Task: estimate the r2SCAN+rVV10 result for Cs₂MnSnTe₄ (Fddd).
Answer: electron effective mass for density of states calculations 0.39 m₀, 300 K effective density of conduction-band states NC 6e+18 cm^-3, energy difference from the first conduction band to the next with the same spin 0.20 eV, effective mass (holes) 3.3 m₀, hole density-of-states effective mass 4.4 m₀ and valence band effective density of states Nv at 300 K 2.3e+20 cm^-3

Task: estimate the r²SCAN result for Nb2Rh2In (P4/mbm).
Answer: ΔHf -0.4 eV/atom

Task: estimate the HSE06 result for MnPa₆Cl₁₅ (Fmm2).
Answer: calculated band gap 0.8 eV

Task: estimate the r²SCAN result for Ti6SnSb (Amm2).
Answer: atomic volume 18 A^3/atom

Task: estimate the r²SCAN result for Ni₃Ga₂ (R3̄m).
Answer: ΔHf -0.3 eV/atom

Q: What does r²SCAN give for Ca₂AgGa₆Sn (P4̄m2)?
A: The Ca 3d partial density of states at the Fermi level per eV per Ca atom is 0.18, the Ag 4d partial density of states at the Fermi level per eV per Ag atom is 0.046, the Ga 4s partial density of states at the Fermi level per eV per Ga atom is 0.045, the Ga 4p partial density of states at the Fermi level per eV per Ga atom is 0.19, the Sn 5s partial density of states at the Fermi level per eV per Sn atom is 0.045 and the Sn 5p partial density of states at the Fermi level per eV per Sn atom is 0.10.

Q: What does r2SCAN+rVV10 give for Sr₈AgBi₅ (I4̄)?
A: The atomic volume is 37 A^3/atom.

Q: What does r2SCAN+U+rVV10 give for Mn(CO3)(SO4) (P21/m)?
A: The crystallographic density Dx is 2.97 g/cm³.

Q: What does r²SCAN give for Ba₂LaAuO₆ (Fm3̄m)?
A: The electron effective mass for density of states calculations is 3.6 m₀, the 300 K effective density of conduction-band states NC is 1.7e+20 cm^-3, the energy separation to the next conduction band is 0.00 eV, the effective mass (holes) is 4.5 m₀, the hole density-of-states effective mass is 13 m₀ and the valence band effective density of states Nv at 300 K is 1.2e+21 cm^-3.

Task: estimate the r²SCAN result for MgTiAl₂ (P4/mmm).
Answer: ΔHf -0.3 eV/atom

Q: What does r²SCAN give for La₂Ni₄Ge₃As (P4mm)?
A: The average interband ε₂ between 800 and 2500 nm is 19.

Task: estimate the r2SCAN+rVV10 result for CsAgPSe3 (P21/c).
Answer: minimum P–Se interatomic distance 2.18 Å, minimum Ag–Se interatomic distance 2.56 Å and minimum Cs–Se interatomic distance 3.64 Å